HfN/2.4 nm HfO2/0.5 nm SiO2 gate stack with 3 C in the O layer | Tsu-Esaki tunnelling with the PBEsol/HSE06 barrier and PBEsol band mass | base-10 logarithm of the gate leakage current density: -5.16 A/cm²